Simulation summary

PBEsol + Landauer transport run on O solute at an interstitial site of the Σ27 (1 -4 1)/(-11 -4 5) asymmetric boundary in fcc Rh, 35.4°, site ranked 104 of 146 from the most stable by a learned potential, 1.09 solute atoms per nm² (remark: the same calculation in r2SCAN missed its lab check on pure metals' clean boundaries) finished: specific resistance added to the clean boundary's = 0.050 fΩ m², specific resistance = 0.505 fΩ m², mean electron reflection probability (incident from the (1 -4 1) grain) = 54.3 %, mean electron reflection probability (incident from the (-11 -4 5) grain) = 54.0 %, Landauer conductance per area = 1.071 ×10¹⁵ S/m²
LAK + Landauer transport run on Cl on the Ni site at the Σ3 (112)[1-10] symmetric tilt grain boundary of CsCl-type NiAl, 4.98 solute atoms per nm² (remark: the same calculation in r2SCAN missed its lab check on pure metals' clean boundaries) finished: specific resistance added to the clean boundary's = 1.07 fΩ m², specific resistance = 1.37 fΩ m², mean electron reflection probability = 58.9 %, Landauer conductance per area = 0.4290 ×10¹⁵ S/m²
LAK + Landauer transport run on asymmetric Σ33 CSL boundary in bcc Mo with interstitial O, planes (-2 -13 5)/(-3 -3 2), misorientation 33.6°, site ranked 86 of 90 from the most stable by a learned potential, 0.72 solute atoms per nm² (remark: the same calculation in r2SCAN missed its lab check on pure metals' clean boundaries) finished: specific resistance added to the clean boundary's = 0.13 fΩ m², specific resistance = 1.02 fΩ m², mean electron reflection probability (incident from the (-2 -13 5) grain) = 54.6 %, mean electron reflection probability (incident from the (-3 -3 2) grain) = 54.1 %, Landauer conductance per area = 0.5351 ×10¹⁵ S/m²
PBEsol + Landauer transport run on Ag substituting for Si at the (110) twin boundary in MnP-type NiSi, 2.94 solute atoms per nm² (remark: the same calculation in r2SCAN missed its lab check on pure metals' clean boundaries; may not be converged) finished: specific resistance added to the clean boundary's = 0.61 fΩ m², specific resistance = 1.75 fΩ m², mean electron reflection probability = 52.0 %, Landauer conductance per area = 0.2962 ×10¹⁵ S/m²
PBEsol + Landauer transport run on silicon at the Σ3 (111) coherent twin boundary with a [1-10] tilt axis in fcc iridium, substituting for Ir, 1.3 solute atoms per nm² (remark: the same calculation in r2SCAN missed its lab check on pure metals' clean boundaries; may not be converged) finished: specific resistance added to the clean boundary's = 0.106 fΩ m², specific resistance = 0.202 fΩ m², mean electron reflection probability = 27.9 %, Landauer conductance per area = 1.380 ×10¹⁵ S/m²
LAK + Landauer transport run on N atom occupying a grain-boundary interstice in hcp Ru, asymmetric 70° boundary, (10 -6 -4 1)/(8 -6 -2 -9), site ranked 3 of 130 from the most stable by a learned potential, 0.99 solute atoms per nm² (remark: the same calculation in r2SCAN missed its lab check on pure metals' clean boundaries) finished: specific resistance added to the clean boundary's = 0.032 fΩ m², specific resistance = 0.797 fΩ m², mean electron reflection probability (incident from the (10 -6 -4 1) grain) = 52.9 %, mean electron reflection probability (incident from the (8 -6 -2 -9) grain) = 58.6 %, Landauer conductance per area = 0.6992 ×10¹⁵ S/m²
PBEsol + Landauer transport run on P substituting for Sc at the Σ3 (112)[1-10] symmetric tilt grain boundary in L12 Al3Sc, 0.61 solute atoms per nm² (remark: the same calculation in r2SCAN missed its lab check on pure metals' clean boundaries; may not be converged) finished: specific resistance added to the clean boundary's = 0.040 fΩ m², specific resistance = 1.77 fΩ m², mean electron reflection probability = 50.0 %, Landauer conductance per area = 0.2822 ×10¹⁵ S/m²
PBEsol + Landauer transport run on Al-doped Σ13 (320)[001] symmetric tilt GB in fcc Cu, substituting for Cu, 4.34 solute atoms per nm² (remark: the same calculation in r2SCAN missed its lab check on pure metals' clean boundaries; may not be converged) finished: specific resistance added to the clean boundary's = 0.048 fΩ m², specific resistance = 0.163 fΩ m², mean electron reflection probability = 16.0 %, Landauer conductance per area = 0.9798 ×10¹⁵ S/m²
LAK + Landauer transport run on sulfur replacing ruthenium at a Σ5 (310)[001] symmetrical tilt boundary in CsCl-structured RuAl, 1.18 solute atoms per nm² (remark: the same calculation in r2SCAN missed its lab check on pure metals' clean boundaries; may not be converged) finished: specific resistance added to the clean boundary's = -0.25 fΩ m², specific resistance = 2.32 fΩ m², mean electron reflection probability = 75.1 %, Landauer conductance per area = 0.3237 ×10¹⁵ S/m²
r²SCAN + Landauer transport run on Al substituting for Si at the (112)[1-10] symmetric tilt grain boundary in C11b MoSi2, 1.22 solute atoms per nm² (remark: this method missed its lab check on pure metals' clean boundaries; may not be converged; sensitive to the cell, as the crystal has few channels) finished: specific resistance added to the clean boundary's = 3.2 fΩ m², specific resistance = 18.0 fΩ m², mean electron reflection probability = 70.0 %, Landauer conductance per area = 0.03890 ×10¹⁵ S/m²
r²SCAN + Landauer transport run on θ-CuAl2 symmetric tilt grain boundary (101)[010] with substitutional Sn on Al sites, 1.08 solute atoms per nm² (remark: this method missed its lab check on pure metals' clean boundaries; a lower structure of the clean boundary exists; may not be converged) finished: specific resistance added to the clean boundary's = 0.028 fΩ m², specific resistance = 0.696 fΩ m², mean electron reflection probability = 40.5 %, Landauer conductance per area = 0.5811 ×10¹⁵ S/m²
PBEsol + Landauer transport run on Ni-for-Si substitution at the (011) twin boundary of C54-TiSi2, 0.88 solute atoms per nm², with a the shortest axis and c the longest (remark: the same calculation in r2SCAN missed its lab check on pure metals' clean boundaries; may not be converged) finished: specific resistance added to the clean boundary's = 0.319 fΩ m², specific resistance = 1.10 fΩ m², mean electron reflection probability = 40.2 %, Landauer conductance per area = 0.3653 ×10¹⁵ S/m²